First-principles data

Crystal  Method  Remark  Ti-O separation at the saddle point for the dissociating bond [Å]  ν‡ (magnitude of the imaginary frequency, fixed slab) [cm^-1]  q_ads(TS), net Bader charge [e]  Zero-point energy correction to the forward activation energy [eV]
reaction Ti(CH3C(CH3)O)* → Ti* + CH3C(CH3)O* on Si/Ti-terminated C54-TiSi2(131) (axes a < b < c)  rev-vdW-DF2  -  3.12  64  0.26  -0.02
on-surface decomposition of Ti(CH3CH(CH3)O)4* to Ti(CH3CH(CH3)O)3* and CH3CH(CH3)O* on Si/Ti-terminated Ti5Si3(0001)  rev-vdW-DF2  the program warned about an electronic state  2.50  104  -0.84  -0.06